{"formula": "NiAs-type titanium monoselenide", "sg": "P6₃/mmc", "xc": "PBEsol+DMFT", "maximum dynamically screened moment of a d shell in the paramagnetic state [μ_B]": 0.263, "largest instantaneous d-shell moment m_inst [μ_B]": 1.666, "ratio of the quasiparticle effective mass to the band mass": 1.360}
{"formula": "PtMnS₄", "sg": "C2/m", "xc": "LDA", "R at 589 nm [%]": 44.17, "index of refraction n for 589 nm light": 3.785, "extinction coefficient at 589 nm": 2.055, "index of refraction n for 193 nm light": 1.829, "extinction coefficient at 193 nm": 1.304}